First-principles data

r²SCAN with a full core hole predicts that an O atom (neighbours Ga at 1.83 Å (which has 5 O), Zn at 2.03 Å (4 O), In at 2.14 Å (6 O), In at 2.25 Å (5 O); 3.19 Å from the defect) at an O vacancy (charge 0; the missing O was bonded to 2 In and 1 Ga; nearest metals Ga at 1.6 Å, In at 1.8 Å, In at 2.4 Å, Ga at 3.3 Å and Zn at 3.4 Å) in non-crystalline InGaZnO$_4$ formed by cooling at 3 kelvin per picosecond (broadening = 1 eV, energy calibrated to expt. ZnO peak) (remark: such values missed their lab check; a learned potential made the glass) has an onset of the O K-edge absorption (where the cross-section reaches 0.25 Mb) of 532.28 eV, a centroid of the O K-edge absorption (over 528 to 548 eV) of 538.77 eV, a peak energy of the O K-edge absorption (1st of 2 peaks) of 534.9 eV and a peak energy of the O K-edge absorption (2nd of 2 peaks) of 540.3 eV.